Computed values

At the ωB97M-V//ωB97X-D3(BJ) level, gaseous NbCl4(NCO) (name: tetrachloro(isocyanato)niobium) (remark: not checked against measurements) shows an IE_v of 11.01 eV, an adiabatic ionization energy of 10.04 eV, a vertical electron affinity (VEA) of 2.98 eV, an adiabatic EA of 3.41 eV and a VDE of the anion of 3.68 eV.
According to HSE06, half-Heusler MgCuSn (geometry optimized at the r²SCAN level) has a ρ₀λ figure of merit in the constant-mean-free-path approximation of 10.7 ×10⁻¹⁶ Ω m².
According to PBEsol, an interstitial H atom in monoclinic ZrO2 (at the energy minimum of the migration path) (remark: a rival form or path lies close; not checked against measurements) has a lowest principal elastic dipole moment at charge +1 and EF = Ev (positive sign: defect expands the lattice) of -2.7 eV, an elastic dipole P_mid (intermediate eigenvalue, positive for outward expansion of the crystal), charge +1, EF = VBM of -0.2 eV and a largest principal value of the elastic dipole tensor in charge state +1 with the Fermi level at the VBM (positive for lattice expansion) of 4.3 eV.
At the RPBE on r2SCAN geometries level, vacancy-mediated migration of Pt in HfN (Fm-3m) (at a N lattice site with a paired N vacancy, rich limits bounded by the pure elements or by spontaneously forming vacancies, no competing compounds included) (remark: the same calculation in r2SCAN missed its lab check; diffusion in real samples may be far faster) shows a Hf-rich activation energy for diffusion via equilibrium vacancies of 3.05 eV and a N-rich activation energy for diffusion via equilibrium vacancies of 3.82 eV.
According to r2SCAN+rVV10, pseudomorphic Hf on bare TaC(100) (3 monolayers) has an electronic work function (EWF) of 4.20 eV, a d_min(first layer–C_sub) of 2.26 Å, a Bader charge per atom in the first layer of 0.44 e, an unsigned Hirshfeld spin moment per atom in the outermost layer of 0.53 Bohr magnetons and a surface-layer d-band centre with respect to the Fermi level of 1.75 eV.
According to rev-vdW-DF2, Al(CH3)2I(a) → Al(CH3)I(a) + CH3(a) on the molybdenum (321) surface (remark: this method missed its lab check; the saddle is mainly another motion than the bond's breaking; a reactant or product has no intact minimum; further bonds break past the saddle) has a barrier height from the adsorbed reactant to the transition state of 0.04 eV and a TS energy vs. gas-phase reactant of -3.09 eV.
According to transition-state theory on r2SCAN+rVV10, the reaction AlH3(NMe3) → AlH3* + NMe3 (AlH3(NMe3) = trihydrido(trimethylamine)aluminium) on amorphous Si3N4 with 4.3 NH2 and 4.3 NH per nm² (1.16 nm² cell, gas at 10 Pa) (remark: not checked against measurements; its edge-sharing tetrahedra may be unusually reactive; one patch of a glass that a learned potential made; the slab has a lower form) has an Arrhenius activation energy for desorption of the gaseous product at 250 °C of 0.45 eV, a log₁₀ of the Arrhenius prefactor for desorption of the gaseous reaction product, in s⁻¹, at 250 °C of 15.8 and a 250 °C desorption rate constant of the gaseous product, as log10(k/s⁻¹) of 11.4.
According to PBEsol + Boltzmann transport with a constant mean free path, Sc2Pt3Si2 (Pbam) (r²SCAN meta-GGA geometry, axes labelled b, a, c from longest to shortest) (remark: not checked against measurements) has a three-axis-averaged transverse orbital Δρ/ρ(0) at Bℓ = 100 T nm (ℓ the mean free path) of 1.2 %, a three-axis-averaged transverse orbital Δρ/ρ(0) at Bℓ = 1000 T nm (ℓ the mean free path) of 40 %, an orbital Δρ∥/ρ0 averaged over three axes at Bℓ = 100 T·nm of 0.23 % and an orbital Δρ∥/ρ0 averaged over three axes at Bℓ = 1000 T·nm of 7.6 %.
At the HSE06 on r2SCAN geometries level, a Ga atom (bonded to 4 O; to 5 O without the defect; 3.05 Å from the defect) at an O vacancy (charge +2; the missing O was bonded to 2 In and 1 Zn; nearest metals In at 2.1 Å, In at 2.4 Å, Zn at 2.7 Å, Ga at 3.1 Å and Zn at 3.4 Å) in amorphous multicomponent oxide with In, Ga and Zn cations in a mole ratio of 2:1:2 (remark: such values missed their lab check; a learned potential made the glass) shows a ⁷¹Ga QCC (C_Q) of 13.4 MHz.
At the LAK on r2SCAN geometries level, an O atom (bonded to 3 In and 1 Zn; 3.46 Å from the defect) at interstitial H (charge -1; as H on metal; nearest metals Ga at 1.8 Å, In at 1.8 Å, Zn at 2.9 Å, In at 3.0 Å and In at 3.3 Å) in amorphous multicomponent oxide with In, Ga and Zn cations in a mole ratio of 3:1:2 (remark: such values missed their lab check; a learned potential made the glass; usually not the lowest form at this charge) shows a C_Q(¹⁷O) of 3.18 MHz.
At the PBEsol level, randomly distributed O interstitials in MoSi2 (I4/mmm) (N_defects/N_sites = 5.8/100) shows a closest O···O contact of 2.25 Å, a d_min(O–Mo) of 2.02 Å, a d_min(O–Si) of 1.64 Å, a closest Mo···Mo contact of 2.85 Å, a d_min(Mo–Si) of 2.41 Å and a closest Si···Si contact of 2.28 Å.
At the HSE06 on r2SCAN geometries level, an In atom (bonded to 5 O at 2.09 to 2.21 Å) in amorphous multicomponent oxide with In, Ga and Zn cations in a mole ratio of 3:2:1 (quenched structure 2, no defects) (remark: such values missed their lab check, which had only other elements; a learned potential made the glass; the sign means little, as η is near 1) shows a ¹¹⁵In C_Q of -256 MHz.
According to transition-state theory on ωB97M-V//r2SCAN+rVV10, the reaction O-SiH2I* + O3 → O-SiHI(OOOH)* (oxidant's insertion; following O-H* + SiH2I2 → O-SiH2I* + HI; the grafted Si is bonded to one O of the surface) on α-cristobalite SiO2(101) with 4.9 single silanols per nm² (1.63 nm² cell) (remark: not checked against measurements; one determinant describes ozone poorly) has a base-10 logarithm of the per-site rate (s⁻¹, per free site) of barrier crossing from the gas at 1 Torr and 100 °C of -2.3, a base-10 logarithm of the per-site rate (s⁻¹, per free site) of barrier crossing from the gas at 1 Torr and 200 °C of -1.4, a base-10 logarithm of the per-site rate (s⁻¹, per free site) of barrier crossing from the gas at 1 Torr and 300 °C of -0.7 and a base-10 logarithm of the per-site rate (s⁻¹, per free site) of barrier crossing from the gas at 1 Torr and 400 °C of -0.2.
At the r2SCAN+rVV10 level, yttrium-doped Ga0.75Sc0.25N, hexagonal BN-like polymorph with planarity enforced, 16.7% cation-site doping (cell and ions relaxed to zero stress, single Ga28Sc12Y8N48 SQS cell) shows an effective coordination number of gallium of 3.8, an average bond length of Ga of 2.006 Å, an effective coordination number of yttrium of 4.7, an average bond length of Y of 2.253 Å, an effective coordination number of scandium of 4.6 and an average bond length of Sc of 2.137 Å.
According to r2SCAN+rVV10, 2-atom Au cluster on the TiN(111) surface terminated with a monolayer of NH substituting for the next N layer (lowest total energy among the structures sampled, no cluster-surface reaction) (remark: this method missed its lab check; an idealized termination) has a binding energy per atom relative to isolated adatoms (positive = bound) of 0.32 eV, a ΔE for detaching one adatom to infinite separation on the surface of 0.63 eV, a formation energy per atom relative to the bulk metal of 1.79 eV and an average energy per atom needed to remove all atoms of the cluster from the surface to vacuum as free atoms of 2.03 eV.
At the LAK ΔSCF on r2SCAN geometries level, an In atom (with a share of the trapped electrons; neighbours O at 2.15, 2.15, 2.16, 2.30 and 2.44 Å; nearest metal In at 3.12 Å; 4.74 Å from the defect) at interstitial H (charge -1; as a hydroxyl; nearest metals In at 2.6 Å, In at 2.6 Å, In at 3.2 Å, Ga at 3.2 Å and In at 3.3 Å) in amorphous In-Ga-O with In:Ga = 3:1 (remark: not checked against measurements; a learned potential made the glass; it may ionize in a larger cell; metals trap two of the electrons, and in HSE06 such forms are almost never as stable as charge +1; without the cell's charged background, about 0.2 eV higher per unit of positive charge) shows an In 3d core-level shift (CLS) from the mean In binding energy in the pristine film of -0.46 eV.
According to ωB97M-V//ωB97X-D3(BJ), gas-phase negative ion formation via e⁻ + RuFCl3 → RuCl3 + F⁻ (remark: not checked against measurements; a ground state's spin is unsure) has an Eth (thermochemical, 0 K) of -0.10 eV.
At the rev-vdW-DF2 level, atomic iodine adsorbed as a layer on W(110) (supercell area of 1.14 nm²) shows a work function Φ at 6.1 nm⁻² of 4.14 eV, a mean atoms-in-molecules (Bader) net charge per adsorbate at 6.1 per square nanometre of -0.36 e, a work function Φ at 7.0 nm⁻² of 4.10 eV, a mean atoms-in-molecules (Bader) net charge per adsorbate at 7.0 per square nanometre of -0.36 e, a work function Φ at 7.9 nm⁻² of 4.21 eV and a mean atoms-in-molecules (Bader) net charge per adsorbate at 7.9 per square nanometre of -0.34 e.
At the PBE0-D3(BJ) on r2SCAN+rVV10 geometries level, one NO molecule in amorphous organosilicate dielectric (SiCOH) averaging 0.33 methyl groups per silicon atom (simulated as Si30C10O55H30) (bottleneck of one cell, d(center–nearest atom) = 2.06 Å in the unperturbed host, guest–host d_min = 2.42 Å for N···H) (remark: not checked against measurements; the glass is a bond-switching model; the search can miss sites where the gas takes an electron or reacts; the gas only turns or shifts at the saddle; the top is approximate, as no saddle converged) shows a permeation energy barrier ΔE_perm (top of the easiest pathway through the glass, with the free gas as zero) of 0.29 eV and a migration barrier from the lowest-energy site to the highest saddle point on the most favorable path through the glass of 0.52 eV.
According to transition-state theory on optB88-vdW//r2SCAN+rVV10 (no better than guessing on published processes), the initial uptake of (ethylcyclopentadienyl)(pyrrolyl)ruthenium with no inhibitor on native copper oxide, modeled as Cu2O(100) with 5.6 bridging OH groups per nm², versus amorphous SiO2 with 4.1 OH groups per nm² (precursor partial pressure 10 Pa) (remark: r2SCAN+rVV10 missed its lab check on sticking probabilities; first steps on ideal surfaces, not a film's selectivity; one patch of a glass that a learned potential made; the slab has a lower form; this approach missed its lab check on selectivity; uptake on SiO2 is rough; uptake on oxidised Cu may be too high) has a log₁₀ of the uptake-rate ratio of oxidized Cu to SiO2 at 150 °C of -7.1 and a log₁₀ of the uptake-rate ratio of oxidized Cu to SiO2 at 350 °C of -4.5.
According to transition-state theory on rev-vdW-DF2//r2SCAN+rVV10, MoO2Cl2 adsorbed on a full inhibitor layer of butanethiol (bound by BuSH + OH* → C4H9S* + H2O; 5.2 per nm²) on a-InGaZnO4 with an OH site density of 6.9 sites/nm² (in-plane cell area 1.16 nm², pressure of the gas 10 Pa) (remark: not checked against measurements; one patch of a glass that a learned potential made; the slab has a lower form; with estimated vibrations) has a log10 of the equilibrium fractional coverage by the intact molecule at 400 °C, ignoring reactions of -10.7.
According to B2GP-PLYP-D3(BJ)//ωB97X-D3(BJ), gas-phase negative ion formation via e⁻ + C2F5COF → CF2CF2CFO + F⁻ (parent molecule: pentafluoropropionyl fluoride) (remark: not checked against measurements) has an Eth (thermochemical, 0 K) of 1.84 eV.
According to ωB97M-V//ωB97X-D3(BJ), the formation of [ZnCl]⁻ together with rearranged [NSi2H6]⁺ by electron impact on ZnCl(NSi2H6)(g) (remark: not checked against measurements) has an Eth (thermochemical, 0 K) of 7.44 eV.
According to r2SCAN+rVV10, one Pd atom on free-standing monolayer 1H-MoS2 with O in place of one S of the upper face (remark: this method missed its lab check; the top is a crossing of two electronic states) has a transition-state energy for penetration relative to the free atom of 2.75 eV, a transition-state energy for passing through the sheet, relative to bulk Pd of 7.19 eV and an energy at the through-sheet saddle point with respect to an adatom on the defect-free sheet of 5.40 eV.